[RPBE] Ru monomer on Cu(111) with a quarter of the first-layer atoms replaced by Ta (remark: the same calculation in r2SCAN+rVV10 missed its lab check on metal adatoms; the adatom is metastable, as it's lower once it enters or rearranges the surface; the added element's arrangement is assumed): adsorption energy from the free atom (negative if bound) = -4.955 eV